## trigonal Mn$_3$O(CN$_2$)$_2$ in P$\bar{3}$m1, No. 164
PBE+U, of the electrons alone, at long wavelengths results
RI: 2.146
n$_{max}$ − n$_{min}$: 0.555

## monoclinic lithium boron nitride (Li$_3$BN$_2$) in C2/m, No. 12
r2SCAN, of the electrons alone results
RI: 1.904
n$_{max}$ − n$_{min}$: 0.302

## cubic Ba$_4$TiP$_4$ in P$\bar{4}$3n, No. 218
r2SCAN, of the electrons alone, at long wavelengths results
RI: 2.779
n$_{max}$ − n$_{min}$: 0.000

## orthorhombic PtC$_2$O$_2$Cl$_2$ in Cmcm, No. 63
r2SCAN, of the electrons alone results
RI: 1.605
n$_{max}$ − n$_{min}$: 0.020